First-principles data

1. hexagonal cobalt (P63/mmc), [-12-10]-oriented step edge on the (10-10) face, vicinal surface: (40-41), unreconstructed, step height: one layer, terrace width: 15.8 Å, terrace termination: short d12, edge termination: 2nd lowest PBEsol energy, min. CN: 6 (Co): r2SCAN+rVV10 on rescaled PBEsol geometries (remark: such dipoles came out smaller than the few measured ones) electric dipole moment of one repeat length of step (positive for work function change ΔΦ < 0) 0.237 D
2. cubic nickel (Fm-3m), open ledge with line direction [11-2] on the (111)-oriented surface, non-reconstructed (243) vicinal slab, 1 ML step height, 7.3 Å terrace width: GGA-PBEsol (remark: such dipoles came out smaller than the few measured ones) electric dipole moment of one repeat length of step (positive for work function change ΔΦ < 0) 0.314 D
3. cobalt disilicide, open ledge with line direction [11-2] on the (111)-oriented surface, C1 (fluorite) structure, non-reconstructed stepped (597) surface, whole Si-Co-Si sandwich outermost, stoichiometric one-layer steps between 13.2 Å terraces, energetically second most favourable edge in PBEsol halfway between the chemical potential limits, edge coordination down to 5 at Si: LDA on rescaled PBEsol geometries (remark: such dipoles came out smaller than the few measured ones) electric dipole moment of one repeat length of step (positive for work function change ΔΦ < 0) 0.362 D
4. Pt (Fm-3m), A step (close-packed, with a square microfacet) on the (111) surface, unreconstructed, one layer high, from the vicinal (335) surface with terraces 8.8 Å wide: LDA on rescaled PBEsol geometries (remark: such dipoles came out smaller than the few measured ones) electric dipole moment of one repeat length of step (positive for work function change ΔΦ < 0) 0.075 D
5. cubic tungsten (Im-3m), [0-11] step (for a miscut toward (100)) on the (211) surface, non-reconstructed (12 5 5) vicinal slab, 1 ML step height, 15.5 Å terrace width: RPBE on rescaled PBEsol geometries (remark: such dipoles came out smaller than the few measured ones) electric dipole moment of one repeat length of step (positive for work function change ΔΦ < 0) 0.229 D